Simulation summary

At the LDA level, Ge substituting for In (site 3 of 3) in In3GaSe4 in Cm (1 in 12) (remark: doubtful) shows a net spin magnetisation per cell of 0.165 μ_B and a maximum atom-resolved spin moment of 0.038 μ_B.
According to r2SCAN+D3(BJ), neutral S_Au (site 1 of 2) in orthorhombic Tl2Au4S3 in Pmmn (36 atoms per supercell) has a net spin magnetisation per cell of 1 μ_B and a maximum atom-resolved spin moment of 0.248 μ_B.